Calculated properties

At the r2SCAN level, monoclinic ordered Si0.5Sn0.25Ge0.25 (Cc) (+1% uniaxial strain along [001]) shows a total energy per atom referenced to zero strain of 0.968 meV/atom and a stress along the uniaxial loading direction (positive for tension) of 1.293 GPa.
According to PBEsol, C (Fd-3m) (-1.2% biaxial strain in the (110) plane) has a total energy per atom referenced to zero strain of 6.962 meV/atom and an average in-plane stress (σxx + σyy)/2 (tensile > 0) of -15.77 GPa.